Simulation summary

With optB88-vdW, we obtain for CaSrBaF6 (Imm2, orthorhombic) an energy of mixing from Ba2CaF6 and Sr2CaF6 in the Immm structure of 10.81 meV/atom.

With r2SCAN meta-GGA, we obtain for Zn4CdSSe4 (I-4m2, tetragonal) a lowest optical phonon at the zone centre (negative if imaginary) of 41.25 cm⁻¹, a mean electronic relative permittivity of 6.278 and a long-wavelength refractive index (mean over directions) of 2.506.

Calculations on Ag2SiS3 (Cmc21) with r2SCAN+D3(BJ)-ATM yield a static permittivity of 9.1.

Calculations on BiCu3Se4 (P-43m, cubic) with DFT (PBEsol) yield an energy of formation of -0.15 eV/atom.

With HSE06 hybrid DFT, we obtain for Pb2TiZr3O4 (Amm2, orthorhombic) a volume of 16.3 Å³/atom.

With DFT-LDA, we obtain for Sc3As2S (Immm, orthorhombic) a calculated band gap of 0.00 eV.

Calculations on CaSe2 (C2/c) (on the lattice of SrSe2) with HSE06 hybrid DFT yield a calculated smallest direct gap of 1.466 eV.

Calculations on Pb2Cd2S3Te (Pm) (+1.5% uniaxial strain along [010]) with r2SCAN meta-GGA yield a lattice constant a of 7.344 Å, a lattice constant b of 4.363 Å, a lattice constant c of 7.621 Å, a density of 5.873 g/cm³, a mean distance to the nearest neighbour of 2.627 Å and a shortest distance from Pb to its first shell of neighbours of 2.747 Å.

Calculations on InSc2Sb (R-3m, rhombohedral) with OFR2 yield an energy of formation of -0.60 eV/atom.

With PET-OMat-S (machine-learned potential), we obtain for VAg2KO4 (I-42m, tetragonal) (P = 2.5 GPa) a volume of 15.3 Å³/atom.

With GAM, we obtain for GaNaCs2F6 (Fm-3m, cubic) a volume of 17.5 Å³/atom.

Calculations on Sn2Ge9C (P3m1) with HSE06 hybrid DFT yield a volume of 23.0 Å³/atom.

Calculations on Al2W2Ti (P4/mbm, tetragonal) with DFT (PBEsol) yield an elastic constant C33 of 317.1 GPa, an elastic constant C44 of 143.3 GPa, a Poisson's ratio (Hill average) of 0.244, a longitudinal speed of sound in a polycrystal of 5.842 km/s, a transverse speed of sound in a polycrystal of 3.397 km/s and an elastic Debye temperature of 452.8 K.

With HSE06 hybrid DFT, we obtain for Mn2Sc3Mg (P4/mmm, tetragonal) (constrained to the MgSc3Ru2 lattice) a net moment of 1.12 μB/atom.

With DFT (PBEsol), we obtain for RbBa2SbO (P4/mmm) (remark: without LO-TO splitting) a top optical phonon of 284 cm-1.

Calculations on RuInNaH6 (P312, trigonal) with HSE06 hybrid DFT yield a volume of 11.2 Å³/atom.

Calculations on SnCo4Zr (F-43m, cubic) with LDA+SOC yield a density of states within about 0.2 eV of the Fermi level of 1.571 states/eV per atom, a largest spin moment on one atom of 0.722 μB and a largest orbital moment on one atom, in size of 0.059 μB.

Calculations on TaScC2 (R-3m, rhombohedral) (constrained to the YTaC2 lattice) with r2SCAN+SOC yield a density of states within about 0.2 eV of the Fermi level of 0.134 states/eV per atom.

With DFT-LDA, we obtain for Li4Au (I4/mmm, tetragonal) a density of states within about 0.2 eV of the Fermi level of 0.369 states/eV per atom.

Calculations on GaIn4P3As2 (R3m, rhombohedral) (+1.5% uniaxial strain parallel to [11-20]) with r2SCAN meta-GGA yield a lattice constant c of 51.11 Å, a density of 4.948 g/cm³, a mean distance to the nearest neighbour of 2.531 Å, a shortest distance from Ga to its first shell of neighbours of 2.449 Å, a longest distance from Ga to its first shell of neighbours of 2.521 Å and a mean transverse strain of -0.398 %.

Calculations on Mg2ZnCdPt2O8 (Imm2) (-1% uniaxial strain along [010]) with MACE-MPA-0+D3(BJ) (machine-learned potential) yield a volume of 11.7 Å³/atom.

With HSE06 hybrid DFT, we obtain for ScMo5 (C2/m) (-0.75% biaxial strain in the (001) plane) a volume of 15.9 Å³/atom.

Calculations on BeMgSe2 (Cm, monoclinic) with HSE06 hybrid DFT yield a calculated band gap of 3.70 eV.

Calculations on Pt3NiCa2 (R-3m, rhombohedral) with AM05 yield an energy of formation of -0.76 eV/atom.